First-principles data

tetragonal Pt3Cu4(001) (space group No. 139), 12.1-Å-thick slab
functional: DFT-HSE06
density of states N(E) averaged over approximately E_F ± 0.2 eV: 0.342 states/eV per atom

tetragonal W3Cr2(110) (space group No. 123), 8.6-Å-thick slab
functional: r2SCAN+rVV10
density of states N(E) averaged over approximately E_F ± 0.2 eV: 0.875 states/eV per atom

rhombohedral Ca4Pd2Au (space group No. 166)
functional: DFT-r2SCAN
lattice parameter along the a axis: 5.005 Å
c: 24.49 Å
theoretical density: 5.346 g/cm³
mean nearest-neighbour (NN) spacing: 3.056 Å
shortest interatomic distance: 3.040 Å

orthorhombic LuScZrO5 (space group No. 36), V(Lu)^×, 32-atom supercell, elemental reference states
functional: r2SCAN+D3(BJ)
remark: doubtful: it includes the strain energy of another functional's geometry
E_f: 14.54 eV